Computed values

formula; symmetry; theory; V/N [Å³ per atom]
Ba2SrSc; P4mm; OFR2; 47
LiZrSi; #187; LDA; 15